First-principles data

formula & symmetry & system & theory & result \\
\hline
Ti2La2O5S2 & I4/mmm & - & r²SCAN & electrons per atom (filled shells, La 5d) 1.5; band centre from the valence band top (filled shells, La 5d) -3.19 eV; electrons per atom (filled shells, La 4f) 0.2; band centre from the valence band top (filled shells, La 4f) -1.88 eV; electrons per atom (filled shells, Ti 3d) 2.0; band centre from the valence band top (filled shells, Ti 3d) -4.35 eV \\
Sc4GeS3 & I4/mmm & - & r²SCAN & mean Bader charge (Sc) 1.64 e; mean Bader charge (Ge) -1.90 e; mean Bader charge (S) -1.56 e \\
GaPtYCa & Amm2 & - & r²SCAN & mean Bader basin volume (Ca) 14.5 Å³; mean Bader basin volume (Y) 17.4 Å³; mean Bader basin volume (Pt) 34.2 Å³; mean Bader basin volume (Ga) 28.3 Å³ \\
Ga2Cu2Pd2ZrHf & P-4m2 & - & r²SCAN & states at Fermi level with spin-orbit coupling 0.33 per eV per atom \\
PaNa2Sb2Se6 & C2/m & - & r²SCAN+rVV10 & electron mass (along a) 0.69 m_e; electron mass (along b) 1.1 m_e; electron mass (normal to the ab plane) 7.0 m_e \\
NbCs5S4Br2 & Amm2 & - & r²SCAN+rVV10 & distance to the next valence band 0.00 eV \\
Bi2PtPd9 & P4/mmm & - & r²SCAN & mean interband ε2 from 800 to 2500 nm 64 \\
PaCr2Tl3S6 & C2/m & - & r²SCAN & resistivity times mean free path along worst axis 620 ×10⁻¹⁶ Ω m² \\
MnP2O7 & P6_3/m & - & r²SCAN+U & shear modulus 59.3 GPa; Young's modulus 143 GPa; Poisson ratio 0.21; density 3.10 g/cm³; hydrostatic bulk modulus 71.5 GPa; universal anisotropy index 0.77 \\
caoxite (CaC2O4·3H2O) & - & - & r²SCAN+rVV10 & electrons per atom (filled shells, H 1s) 0.4; band centre from the valence band top (filled shells, H 1s) -6.71 eV; electrons per atom (filled shells, C 2p) 1.9; band centre from the valence band top (filled shells, C 2p) -6.00 eV; electrons per atom (filled shells, O 2p) 4.9; band centre from the valence band top (filled shells, O 2p) -3.19 eV \\
Ga4Pt3TiLa2 & P-4m2 & - & r²SCAN & volume 20 Å³ per atom \\
Ga3AuSr4 & Pmm2 & - & r²SCAN & states at the Fermi level per eV per atom of its element (Sr 4d) 0.63; states at the Fermi level per eV per atom of its element (Au 5d) 0.090; states at the Fermi level per eV per atom of its element (Ga 4s) 0.020; states at the Fermi level per eV per atom of its element (Ga 4p) 0.98 \\
AmScRa2O6 & Fm-3m & - & r²SCAN & volume 16 Å³ per atom \\
AgPt2O6 & P-31m & - & HSE06 & theoretical band gap 0.0 eV \\
In2AgPo3I & Cm & - & r²SCAN+rVV10 & hole mass (along b) 0.17 m_e; hole mass (at 3° from c) 1.2 m_e; hole mass (at 3° from the normal to the bc plane) 24 m_e \\
C10H5BrO3 & P-1 & - & r²SCAN + SOC & valence spin splitting 0.00 meV; valence spin splitting coefficient α 0.00 eV Å; conduction spin splitting 0.00 meV; conduction spin splitting coefficient α 0.00 eV Å \\
potassium tetrachloroborate (KBCl4) & P2_1/m & - & r²SCAN+rVV10 & hole mass (along a) 3.1 m_e; hole mass (normal to the ab plane) 5.0 m_e; hole mass (along b) 12 m_e \\
IrRuYSi2 & I-4m2 & - & r²SCAN & elastic constant (C11) 324 GPa; elastic constant (C12) 131 GPa; elastic constant (C13) 98.9 GPa; elastic constant (C33) 283 GPa; elastic constant (C44) 98.7 GPa; elastic constant (C66) 144 GPa \\
Al6MnTi & P4/mmm & - & r²SCAN & mean Bader basin volume (Ti) 12.0 Å³; mean Bader basin volume (Mn) 17.6 Å³; mean Bader basin volume (Al) 14.9 Å³ \\
CuNaSe & P4/nmm & - & HSE06 & theoretical least direct gap 1.22 eV; theoretical band gap with spin-orbit coupling 1.17 eV \\
ScZr2Ir & Immm & - & r²SCAN & volume 20 Å³ per atom \\
ZnRh2B & R3m & - & r²SCAN & width of hyperbolic range 0.00 eV; mean interband ε2 from 800 to 2500 nm 16 \\
Zn2YGe & P4/mmm & - & r²SCAN & plasma frequency 6.20 eV; rms Fermi velocity 10.2 ×10⁵ m/s; resistivity times mean free path 13.4 ×10⁻¹⁶ Ω m²; lowest plasma frequency 5.91 eV; highest plasma frequency 6.34 eV; resistivity times mean free path along best axis 12.8 ×10⁻¹⁶ Ω m² \\
EuGdAl3O7 & P21 & 151Eu Mössbauer spectrum & r²SCAN & isomer shift against EuF3 (Eu) -13.4 mm/s; quadrupole coupling (Eu) -25.71 mm/s; field gradient Vzz (Eu) -20.5 ×10²¹ V/m²; field gradient's asymmetry (Eu) 0.19 \\